First-principles data

Calculations on CdZnO2 (R-3m) with DFT (r2SCAN) yield a crystallographic density Dx of 7.698 g/cm³, an average nearest-neighbor distance ⟨dNN⟩ of 2.223 angstrom, a lattice parameter a of 3.161 angstrom, a c lattice constant of 31.38 angstrom and an average distance from the Cd site to its 6 nearest neighbors of 2.325 angstrom.
Calculations on elemental ruthenium with MACE-MPA-0 (machine-learned potential) (remark: without LO-TO splitting) yield a highest-frequency Γ mode without LO–TO splitting of 201 cm-1.